compound, symmetry, method, remark, net magnetization [μB per atom]
hafnium indium nitride Hf8In4N5, P-6m2, DFT-r2SCAN, -, 0.0
LiZn8Be6AlS16, P1, r²SCAN+rVV10, -, 0.0
Na7Ti12O28, Pm, DFT-r2SCAN, the magnetic order is undecided, 0.0
MgBeF4, I41/amd, DFT-HSE06, -, 0.0
Hf4SeS, P4mm, DFT-r2SCAN, the magnetic order is undecided, 0.0
calcium yttrium oxide Ca3Y2O6, P-3m1, DFT-r2SCAN, -, 0.0
lanthanum beryllium aluminum oxide La2BeAl2O7, P-421m, DFT-r2SCAN, -, 0.0
BiAu4Sb4P7F48, P1, HSE06+D3, -, 0.0